First-principles data

A vacancy on the Hg sublattice (VHg) in monoclinic HgAg2GeTe2S2 (C2, monoclinic) was studied in DD-RSH-CAM (remark: further charges may be stable), where its transition level above valence band (0/-2) equals 0.70 eV and its transition level below conduction band (0/-2) equals 0.31 eV.

Within DD-RSH-CAM, S on Se's site in Cd4SeS3 (Pmn21) (remark: further charges may be stable) is found to have a transition level above valence band (+2/0) of 0.08 eV and a transition level below conduction band (+2/0) of 2.53 eV.

Within HSE06 hybrid DFT, Ni substituting for Si (NiSi) in orthorhombic Ba2SiO4 (Pnma, orthorhombic) is found to have a transition level above valence band (-2/-3) of 5.30 eV and a transition level below conduction band (-2/-3) of 1.12 eV.

Within HSE06 hybrid DFT, the Sn–F complex (Sn_Si–F_i) in Si is found to have a transition level above valence band (+1/-1) of 0.71 eV and a transition level below conduction band (+1/-1) of 0.44 eV.